First-principles data

gallium zinc oxide (amorphous, 1 Ga per 5 Zn), Zn atom (bonded to 4 O at 1.90 to 2.04 Å), non-defective cell, melt-quench realization 2
functional: r2SCAN with semicore states
remark: such values missed their lab check; a learned potential made the glass
quadrupole coupling C_Q of ⁶⁷Zn: -14.1 MHz

a-In–Ga–Zn–O with cation ratio In:Ga:Zn = 1:1:2, Zn atom (bonded to 5 O; 3.92 Å from the defect) at an O vacancy holding one H (charge +1; as H on metal; the missing O was bonded to 2 In and 2 Zn; nearest metals In at 1.9 Å, Zn at 2.5 Å, In at 2.6 Å, Zn at 3.0 Å and Zn at 3.4 Å)
functional: r2SCAN meta-GGA
remark: such values missed their lab check; a learned potential made the glass
quadrupole coupling C_Q of ⁶⁷Zn: -15.8 MHz
field-gradient asymmetry η: 0.80